Computed values

We ran harmonic transition-state theory on RPBE//rev-vdW-DF2 on the reaction (CH3)2NNH2* → CH3N(CH2)NH2* + H* on Ru(0001) precovered with 1.9 (MeCp) per nm² (1.59 nm² cell) (remark: may be too fast, as any rise to the separated fragments isn't counted; the reactant is unbound in this method, so this means little) and found that its log10 of the forward rate constant in s⁻¹ (200 °C) is 5.7, its log10 of the forward rate constant in s⁻¹ (300 °C) is 6.9 and its log10 of the forward rate constant in s⁻¹ (400 °C) is 7.8.
When the surface reaction RhCl(PF3)2_ads → Rh(PF3)2_ads + Cl_ads on Rh(211) with 7.3 × 10¹⁴ cm⁻² of preadsorbed CO (slab cell with a surface area of 1.78 nm²) is calculated with harmonic transition-state theory on RPBE//rev-vdW-DF2 (remark: it may split as it lands; may be too fast, as any rise to the separated fragments isn't counted), the log10 of the forward rate constant in s⁻¹ (200 °C) is 11.9, the log10 of the forward rate constant in s⁻¹ (300 °C) is 12.0 and the log10 of the forward rate constant in s⁻¹ (400 °C) is 12.0.